Si, Co_i defect, charge +1, spin 1, about Td symmetry, nucleus: Si with 4 Si at 2.35 to 2.39 Å and 1 Co at 2.43 Å, 2.43 Å from the atom with the most spin, mean of 4 alike by HSE (remark: the isotropic part lacks core polarization) -> ²⁹Si isotropic hf coupling (A_xx + A_yy + A_zz)/3 -6.26 MHz, ²⁹Si anisotropic hyperfine parameter b (with A∥ = a + 2b) 1.06 MHz